Al4Sb3As (P21, no. 4) was studied in GGA-PBEsol, where its formation energy per atom equals -0.1 eV atom⁻¹.
Within GGA-PBEsol, YSc2AlN4 (Cmmm, no. 65) (remark: without LO-TO splitting) is found to have a top zone-centre optical mode of 635 cm-1.